transition-state theory on PBEsol with r2SCAN+rVV10's prefactor run on a single Pd adatom on two layers of pseudomorphic Pd on W(110) (remark: not checked against measurements; the added element's arrangement is assumed; the prefactor is assumed, and may be tenfold off) finished: single-path rate of place exchange between adatom and surface atom at 25 °C = 0.00063 s⁻¹, single-path rate of place exchange between adatom and surface atom at 100 °C = 0.88 s⁻¹, single-path rate of place exchange between adatom and surface atom at 250 °C = 3400 s⁻¹, single-path rate of place exchange between adatom and surface atom at 400 °C = 330000 s⁻¹
r2SCAN on r2SCAN+rVV10 geometries run on clean In2O3(111) (bixbyite, space group Ia-3), F atom (bonded to 3 In of the surface) of reacted MoF6 (split into F5MoO (with O from the slab, on In) and F (on In)), adsorption density 0.56 nm⁻² (remark: other products may be lower) finished: ground-state partial charge on F from Bader analysis = -0.78 e, Bader charge on core-ionised F, counting the hole's positive charge = -0.04 e, number of electrons gained by the adsorbate on core-hole formation from Bader analysis, which overestimates the charge transfer = 0.28
HSE run on B4 ZnO, Li_Zn-Cu_Zn pair, charge 0, spin 1, about Cs symmetry, nucleus: Li with 4 O at 1.93 to 2.17 Å, part of the defect, 3.19 Å from the atom with the most spin finished: ⁷Li isotropic hyperfine coupling constant = -0.12 MHz, axial component b of the ⁷Li hyperfine tensor (A∥ = A_iso + 2b) = 0.88 MHz, ⁷Li quadrupole coupling constant (QCC) = -0.15 MHz, atomic spin population (Voronoi partitioning) = 0.003 electrons
RPBE//rev-vdW-DF2 run on Br adatom on Al-terminated Al3Ta(110) at an Br precoverage of 7.2 nm⁻², cell cross-section 1.4 nm^2 (remark: the same calculation in rev-vdW-DF2 missed its lab check on clean surfaces; the surface itself rearranges; the layer rearranges into a lower form than its reference; the layer has a lower arrangement that the search missed; may include a further rebuilding of the surface) finished: ΔE_ads (negative for stable adsorption) = -2.33 eV
r2SCAN+rVV10 run on bare MgO(100), N atom (bonded to 2 C and Hf) of intact adsorbed Hf(NEtMe)4, coverage 0.71 per nm² finished: N-C bond distance = 1.45 Å, N-Hf bond distance = 2.10 Å, z − z(top heavy atom of the adsorbate-free surface) = 4.7 Å
HSE run on wurtzite GaN (P63mc), Zn_Ga-Fe_Ga pair, charge 0, spin 2, about C1 symmetry, nucleus: Ga with 4 N at 1.94 to 1.97 Å, 3.2 Å from the atom with the most spin finished: nuclear quadrupole coupling constant (NQCC) of gallium-69 = 12.7 MHz, ηQ = 0.09, atomic spin population (Voronoi partitioning) = 0.015 electrons, l = 0 projected spin population in the atom's PAW sphere = 0.005 electrons, p contribution to the site's PAW-sphere spin magnetisation = 0.013 electrons, d-orbital spin population in the atom's PAW sphere = -0.001 electrons
r²SCAN run on zinc blende CdTe, point defect Ag_Cd, in the q = -1 charge state finished: average Bader charge of 4 Te atoms 2.8 Å from the defect center = -0.53 e, average Bader charge of 11 Cd atoms 4.6 Å from the defect center = 0.59 e
transition-state theory with Eckart tunneling on r2SCAN-D4//ωB97X-D3(BJ) run on the gas-phase ligand exchange Ru(CH2CHCH2)2(cod) + Al(CH3)3 → Ru(CH2CHCH2)(CH3)(cod) + Al(CH2CHCH2)(CH3)2, cod: 1,5-cyclooctadiene (remark: not checked against measurements; part of the path wasn't followed, so the barrier may be higher) finished: log10 of the high-pressure-limit rate constant (cm³ molecule⁻¹ s⁻¹) at 100 °C = -31.8, log10 of the high-pressure-limit rate constant (cm³ molecule⁻¹ s⁻¹) at 200 °C = -28.4, log10 of the high-pressure-limit rate constant (cm³ molecule⁻¹ s⁻¹) at 300 °C = -26.2, log10 of the high-pressure-limit rate constant (cm³ molecule⁻¹ s⁻¹) at 400 °C = -24.6
LAK ΔSCF on r2SCAN geometries run on amorphous In-Zn oxide (In:Zn = 1:5), O atom (neighbours Zn at 1.96 Å (which has 5 O), Zn at 1.99 Å (4 O), Zn at 2.01 Å (4 O), In at 2.08 Å (4 O); 2.57 Å from the defect) at an O vacancy holding one H (charge -1; as H on metal; the missing O was bonded to 2 In and 1 Zn; nearest metals In at 1.7 Å, Zn at 1.8 Å, In at 2.6 Å, Zn at 2.8 Å and In at 3.0 Å) (remark: not checked against measurements; a learned potential made the glass; it may ionize in a larger cell; metals trap two of the electrons, and in HSE06 such forms are almost never as stable as charge +1; without the cell's charged background, about 0.2 eV higher per unit of positive charge) finished: XPS chemical shift ΔEb of the O 1s level relative to its mean in the defect-free film = -0.38 eV
r2SCAN ΔSCF on r2SCAN+rVV10 geometries run on Rh(111) (clean surface), O atom (in C10H10Co2O4; bonded to C, and to Rh of the surface) of reacted dicobalt hexacarbonyl tert-butylacetylene (split into C10H10Co2O4 (on Rh) and 2 × CO (on Rh)), adsorption density 1.01 nm⁻² (remark: not checked against measurements; other products may be lower) finished: initial-state part of the O 1s shift (relative to O bonded to C in gaseous CCTBA, after adding the adsorbate-free surface's work function) = -0.51 eV
HSE06-D3(BJ)//r2SCAN+rVV10 run on H/Si(001)-(2×1) surface, reaction Ga(CH3)3(g) + H* → Ga(CH3)2* + CH4(g) (exchange with a surface group; the two bonds swap partners) at a surface Ge atom next to Ge, slab area 2.36 nm² per cell (remark: not checked against measurements) finished: E_act (adsorbed reactants → TS) = 0.90 eV, saddle-point energy relative to the reactant asymptote = 0.36 eV, reverse barrier from the adsorbed products = 1.81 eV, overall Ea (max. rise from any state to a later state, incl. desorption) = 0.90 eV
RPBE on r2SCAN geometries run on initially adsorbate-free Al(110) slab with Br added at an areal density of 17.8 nm⁻², recoil ejection of Br from the surface, outward normal impulse on an outermost bromine atom bound to 1 surface aluminum atom, 0.90 nm² simulation cell at 0 K (remark: the same calculation in r2SCAN missed its lab check on differences between elements' cohesive energies) finished: unrelaxed removal energy of neutral Br (all atoms fixed) = 3.28 eV